Simulation summary

The vanadium interstitial in zincblende SiGe (space group F$\bar{4}$3m) (an ordered alloy, charge +2, spin 3/2, about Td symmetry, nucleus: Ge with 4 Si at 2.40 to 2.46 Å and 1 V at 2.82 Å, 2.82 Å from the atom with the most spin, mean of 6 alike) was studied in PBEsol on HSE06 geometries, where its net spin on the atom (in its Voronoi cell) equals 0.067 electrons.
Zn at the Sn position in rutile SnO$_{2}$ (space group P4$_{2}$/mnm) (charge +1, spin 3/2, about Cs symmetry, nucleus: Sn with 6 O at 2.02 to 2.18 Å, 3.7 Å from the atom with the most spin, mean of 2 alike) was studied in HSE (remark: a lower, rearranged state exists), where its net spin on the atom (in its Voronoi cell) equals -0.007 electrons, its net s spin on the atom (in its PAW sphere) equals -0.004 electrons, its net p spin on the atom (in its PAW sphere) equals -0.007 electrons, its net d spin on the atom (in its PAW sphere) equals -0.002 electrons and its net f spin on the atom (in its PAW sphere) equals 0.001 electrons.
Bi at the Zn position in ZnO (charge +2, spin 1/2, about C3v symmetry, nucleus: Bi with 4 O at 2.10 to 2.11 Å, part of the defect, 2.1 Å from the atom with the most spin) was studied in PBEsol on HSE06 geometries (remark: another electronic state than HSE06's; not a gapped ground state in this method), where its net spin on the atom (in its Voronoi cell) equals 0.059 electrons.
Within r²SCAN on HSE06 geometries, the H–Y complex ($\mathrm{H_{i}}$–$\mathrm{Y_{Zr}}$) in HfZrO$_{4}$ (space group Pc) (polar orthorhombic phase, Hf and Zr in alternate (001) planes, charge -1, spin 1/2, about C1 symmetry, nucleus: Zr with 7 O at 2.04 to 2.31 Å, 3.55 Å from the atom with the most spin) (remark: this charge is never the stable one) is found to have a net spin on the atom (in its Voronoi cell) of 0.011 electrons.
Al on Zr's site next to interstitial H in monoclinic ZrO2 (space group P21/c) (charge -1, spin 1/2, about C1 symmetry, nucleus: Zr with 7 O at 2.03 to 2.31 Å, 3.92 Å from the atom with the most spin) was studied in DD-PBE0 on HSE06 geometries (remark: this charge is never the stable one), where its net spin on the atom (in its Voronoi cell) equals 0.029 electrons.
Within HSE, Ta on Hf's site next to Zr on Hf's site in HfO2 (space group Pca21) (charge 0, spin 1/2, about C1 symmetry, nucleus: Hf with 7 O at 2.04 to 2.24 Å, 3.5 Å from the atom with the most spin) (remark: the electron may be partly the host's own) is found to have a net spin on the atom (in its Voronoi cell) of 0.003 electrons and a net d spin on the atom (in its PAW sphere) of 0.002 electrons.
The Cu–Ga complex ($\mathrm{Cu_{i}}$–$\mathrm{Ga_{Si}}$) in low quartz (SiO$_{2}$) (charge -1, spin 1/2, about C1 symmetry, nucleus: Si with 4 O at 1.64 to 1.72 Å and 1 Cu at 2.34 Å, 2.34 Å from the atom with the most spin) was studied in PBEsol on HSE06 geometries (remark: this charge is never the stable one), where its net spin on the atom (in its Voronoi cell) equals 0.159 electrons.
The O–Ge complex ($\mathrm{O_{C}}$–$\mathrm{Ge_{Si}}$) in 4H-SiC (space group P6$_{3}$mc) (4H polytype, charge +1, spin 1/2, on the hexagonal site of C and the quasi-cubic site of Si, about Cs symmetry, nucleus: Si with 4 C at 1.86 to 1.89 Å, 2.96 Å from the atom with the most spin) was studied in HSE, where its net spin on the atom (in its Voronoi cell) equals 0.025 electrons, its net s spin on the atom (in its PAW sphere) equals 0.002 electrons, its net p spin on the atom (in its PAW sphere) equals 0.003 electrons and its net d spin on the atom (in its PAW sphere) equals 0.007 electrons.
The Zr–Y complex ($\mathrm{Zr_{La}}$–$\mathrm{Y_{La}}$) in hexagonal La$_{2}$O$_{3}$ (charge 0, spin 1/2, about Cs symmetry, nucleus: La with 7 O at 2.34 to 2.77 Å, 6.46 Å from the atom with the most spin, mean of 2 alike) was studied in DD-PBE0 on HSE06 geometries (remark: this charge is never the stable one), where its net spin on the atom (in its Voronoi cell) equals 0.004 electrons.
Within r²SCAN on HSE06 geometries, the Cu–Zn complex ($\mathrm{Cu_{i}}$–$\mathrm{Zn_{Al}}$) in sapphire (Al$_{2}$O$_{3}$) (charge +1, spin 1/2, about C1 symmetry, nucleus: O with 3 Al at 1.86 to 2.07 Å, 1 Cu at 1.95 Å and 1 Zn at 2.13 Å, 1.95 Å from the atom with the most spin) is found to have a net spin on the atom (in its Voronoi cell) of 0.100 electrons.
The N–F complex ($\mathrm{N_{O}}$–$\mathrm{F_{O}}$) in zircon-type HfSiO$_{4}$ (charge -1, spin 1/2, about Cs symmetry, nucleus: F with 2 Hf at 2.04 to 2.29 Å, part of the defect, 2.57 Å from the atom with the most spin) was studied in r²SCAN on HSE06 geometries (remark: this charge is never the stable one), where its net spin on the atom (in its Voronoi cell) equals 0.000 electrons.
Ir on Ti's site in rutile TiO2 (space group P42/mnm) (charge +2, spin 3/2, about D2h symmetry, nucleus: Ir with 6 O at 1.89 to 1.94 Å, part of the defect and with the most spin) was studied in DD-PBE0 on HSE06 geometries, where its net spin on the atom (in its Voronoi cell) equals 1.509 electrons.